Calculated properties

Q: What does r²SCAN+rVV10 on rescaled rev-vdW-DF2 geometries give for δ-Ni2Si(100), Ni termination, with H in a subsurface interstitial site (axes b < a < c, the most weakly bound atom of an adsorbed layer of 9.6 H atoms/nm² (5 per cell), with the others left on the surface, most stable site 2.15 to 4.3 Å deep) (remark: the same calculation in rev-vdW-DF2 missed its lab check on pure metals; reference state: metastable, as a structure with two adatoms bonded lies lower)?
A: The energy relative to the H adatom is 1.15 eV.

Q: What does RPBE//rev-vdW-DF2 give for the reaction Pt(CH2CHCH2)2* + O* → Pt(CH2CHCH2)* + CH2CH(CH2)O* on Pt(111) (remark: a much lower path may exist; only an estimate, as no saddle converged)?
A: The energy barrier measured from the isolated adsorbed reactants is 1.92 eV.

Q: What does r2SCAN give for a complex of a F-for-O substitution and a Ti-for-Zr substitution in baddeleyite (zirconium(IV) oxide) (in its lowest form at each charge) (remark: the supercell may bias an open shell's anisotropy; not checked against measurements)?
A: The lowest principal elastic dipole moment at charge 0 (positive sign: defect expands the lattice) is -7.4 eV, the intermediate eigenvalue of the elastic dipole tensor in charge state 0 (positive for lattice expansion) is -4.9 eV and the largest principal value of the elastic dipole tensor in charge state 0 (positive for lattice expansion) is -1.8 eV.

Q: What does r2SCAN give for a free-standing 1.3 nm thick (110) film of Al3Sc [Pm-3m] (9 atomic layers, both faces Al-terminated, with 4.2 O atoms/nm² adsorbed in an ordered layer on the top face) (remark: not checked against measurements)?
A: The adsorption energy per O atom relative to ½ O2 (negative = bound, no ZPE) is -4.40 eV.

Task: estimate the PBEsol on HSE06 geometries result for Cl on C's site next to vanadium (V, which isn't a vacancy) on Si's site in 4H-SiC [P63mc] (4H polytype, charge +2, spin 1, on the quasi-cubic site of C and the quasi-cubic site of Si, about C3v symmetry, nucleus: Si with 4 C at 1.89 to 1.96 Å, 4.37 Å from the atom with the most spin) (remark: the isotropic part lacks core polarization).
Answer: isotropic HFCC of ²⁹Si 1.73 MHz and anisotropic ²⁹Si hyperfine constant b (A∥ = a + 2b) 0.25 MHz

Q: What does rev-vdW-DF2 give for an ordered monolayer of the phosphonic acid C11H23O3P (R-PO(OH)2 → RPO3H* + ½ H2, R = undec-10-enyl) on bare Ag(111) (4.63 molecules per nm², 1 per cell) (remark: not checked against measurements)?
A: The reaction energy per molecule relative to the uncoated surface and gas-phase molecules (negative = favorable) is -1.85 eV, the grafting energy per unit area from the vapour onto the ungrafted surface (negative = favourable) is -8.6 eV/nm² and the bare-surface work function Φ0 is 4.77 eV.

Task: estimate the G0W0@ωB97X-D3(BJ)//ωB97X-D3(BJ) result for gaseous i-Si4H10 (name: isotetrasilane).
Answer: BE of occupied level 1 (levels counted from the highest, degeneracies grouped) 10.1 eV, BE of occupied level 2 (levels counted from the highest, degeneracies grouped) 11.6 eV, BE of occupied level 3 (levels counted from the highest, degeneracies grouped) 12.6 eV, BE of occupied level 4 (levels counted from the highest, degeneracies grouped) 12.8 eV, BE of occupied level 5 (levels counted from the highest, degeneracies grouped) 13.1 eV and BE of occupied level 6 (levels counted from the highest, degeneracies grouped) 15.8 eV

Q: What does r²SCAN ΔSCF on r²SCAN+rVV10 geometries give for an N atom (in C8H25N4Zr; bonded to H, 2 C and Zr) of reacted Zr(NMe2)4 (turned into C8H25N4Zr (with H from the slab, on O)) on a-Al2O3 with OH coverage of 7.2 nm⁻² (coverage 0.45 per nm²) (remark: not checked against measurements; one small patch, and a learned potential made the glass; the surface is metastable, as it has a lower form; other products may be lower)?
A: The N 1s binding energy shift with respect to N bound to 2 C and one Zr in gas-phase TDMAZr is 1.58 eV, the initial-state contribution to the N 1s core-level shift relative to N bonded to 2 C and Zr in gas-phase Zr(NMe2)4 is 1.59 eV and the screening contribution to the N 1s binding-energy shift relative to N bonded to 2 C and Zr in tetrakis(dimethylamido)zirconium vapour is -0.01 eV.

Task: estimate the HSE06 result for a C-for-N substitution in h-boron nitride [P63/mmc, no. 194] (net spin 0 μB at charge +1 and 1 μB at charge 0) (remark: such energies were too low in their lab check).
Answer: vertical emission energy for radiative capture of an electron by the defect in charge state +1 5.24 eV and vertical optical ionization energy, hole to the valence band, initial charge state +1 0.31 eV

Q: What does HSE06 + transition-state theory with a kT/h prefactor give for a-HfO2/a-SiO2 interface with a nearby oxygen vacancy (0.6 Å into the amorphous HfO2 from interface 2, total charge +2, reaction: H in the O vacancy + H on a nearby anion → the vacancy + H2) (remark: one path at one site in one model; may include a change elsewhere in the stack; the products have a lower arrangement; not checked against measurements)?
A: The log10(k_rev/s⁻¹) with zero-point energy correction at 125 °C is -0.7 and the log10(k_rev/s⁻¹) with zero-point energy correction at 400 °C is 5.1.

Q: What does r²SCAN with a full core hole give for an O atom (neighbours Zn at 2.00 Å (which has 4 O), In at 2.05 Å (5 O), In at 2.13 Å (6 O), Zn at 2.18 Å (5 O)) in a-InGaZnO (In:Ga:Zn = 2:1:3) (defect-free, quenched sample 6, 1 eV broadening, energy scale calibrated to ZnO's measured peak) (remark: such values missed their lab check; a learned potential made the glass)?
A: The O K-edge XANES onset energy at σ = 0.25 Mb is 531.99 eV, the centre of gravity of the oxygen K-edge X-ray absorption spectrum over 528–548 eV is 538.24 eV, the O K-edge XAS peak position (1st of 2 peaks) is 534.2 eV and the O K-edge XAS peak position (peak 2 of 2) is 538.3 eV.

Q: What does r2SCAN give for a Zn atom (bonded to 4 O; 2.94 Å from the defect) at an O vacancy holding two H (charge 0; as two H on metals; the missing O was bonded to 1 In, 1 Ga and 1 Zn; nearest metals Zn at 2.1 Å, Ga at 2.2 Å, In at 2.6 Å, Ga at 2.8 Å and Zn at 3.1 Å) in a-InGaZnO (In:Ga:Zn = 1:4:1) (remark: such values missed their lab check; a learned potential made the glass)?
A: The C_Q (e²qQ/h) of ⁶⁷Zn is 9.5 MHz and the EFG tensor asymmetry is 0.88.

Task: estimate the rev-vdW-DF2 result for the reaction Zr(MeCp)2* → Zr(cyclo[C(CH2)CHCHCHCH])(MeCp)* + H* on Si-terminated ZrSi2(021) (axes c < a < b).
Answer: dTS(C-H), breaking bond 1.70 Å, absolute value of the transition-state imaginary frequency, frozen slab 728 cm-1, net Bader charge on the adsorbate in the activated complex -0.10 e and ΔE_ZPE‡ for the forward reaction -0.20 eV

Task: estimate the rev-vdW-DF2 result for Al(CH3)3 adsorbed on the Al/Ni-terminated (110) surface of NiAl precovered with 3.0 Me-amd per nm² (1.64 nm² cell, Me-amd: N,N'-dimethylacetamidinate) (remark: this method missed its lab check on clean surfaces).
Answer: ΔE_ads (negative for stable adsorption) -0.44 eV

Task: estimate the PBEsol result for the band of the rock of NH2 bonded to Ga and Hf (one mode per cell) at the reacting site after the step N-H* + HfCl4 → N-HfCl3* + HCl on (NH2 + H)/GaN(10-10) at full coverage (one NH2 atop each surface Ga, one H atop each surface N) (1.0 nm² cell) (remark: the product may have lower forms).
Answer: harmonic frequency 566 cm-1

Q: What does rev-vdW-DF2 give for RhCl2 adsorbed on the Rh (100) facet?
A: The shortest rhodium-rhodium bond from adsorbate to surface is 2.47 Å, the shortest adsorbate-to-substrate Cl–Rh bond distance is 2.46 Å and the maximum Rh-Cl bond length within the adsorbate is 2.32 Å.